[rev-vdW-DF2] cyclo[CH(O)CHCHCHCH]* on Rh(100): shortest bond from adsorbate O to surface Rh = 2.09 Å, shortest bond from adsorbate C to surface Rh = 2.12 Å, O-C bond length within the adsorbate = 1.44 Å, longest C-C bond length within the adsorbate = 1.53 Å